Simulation summary

## YPbPI2 [P-6m2]
PET-OMAD-S+D3(BJ) (machine-learned potential) results
heat of formation: -0.57 eV atom⁻¹

## Pb3SeTe2 [P-3m1]
DFT-PBE results
lattice parameter a: 4.557 angstrom
c-axis length: 11.16 angstrom
calculated density: 7.909 g/cm3
⟨dNN⟩: 3.200 angstrom
shortest bond length from Pb to its first coordination sphere: 3.135 angstrom
maximum first-shell bond length around lead: 3.269 angstrom

## NaTlO [P6_3mc]
DFT-PBEsol results
conduction-band effective mass: 0.26 m_0

## Nb2Mo2Se5S [Pm], +1.6% biaxial strain in the (001) plane
DFT-PBE results
average DOS within approximately ±0.2 eV of the Fermi level: 0.437 states/eV per atom
E_strain: 2.923 meV atom⁻¹
mean in-plane stress σ∥ (positive = tensile): 1.497 GPa